Compound	Symmetry	Theory	Shear modulus [GPa]	Young's modulus [GPa]
MgCdGeTe4	No. 82	r²SCAN+rVV10	15	39
MgPd2Pt5	No. 139	r²SCAN	78	208
Ni2Ga2Al	No. 164	PBEsol	79	199
TiSnO4	No. 60	r²SCAN	108	276
TiWMn2Fe2Si2	No. 122	r²SCAN	162	405
NiGaGe	No. 64	r²SCAN	68	174
PbHfO3	No. 14	r²SCAN	35	85
PbScO2	No. 166	r²SCAN	46	123